Computed values

At the v2-sregTM level, Co3Ni4Al7 in P4mm (remark: doubtful: a missing or small moment may come from starting with too little spin, or none) shows a DOS within ~0.4 eV of E_F of 0.489 states/eV per atom.

At the HSE level, the CsK2At3(10-10) surface in P-3m1, No. 164 (13.5 Å film) shows a computed E_gap of 2.98 eV.

At the SCAN+rVV10 level, MgPbSSe in P-6m2, No. 187 shows a computed E_gap of 0.99 eV.

According to r2SCAN+D3(BJ), a 2D sheet of aluminum selenide in P3m1, No. 156 (3 layers) has an average nearest-neighbour interatomic distance of 2.400 angstrom, a height difference Δz between the highest and lowest atoms of 25.24 angstrom and an average spacing between neighboring layers of 9.519 angstrom.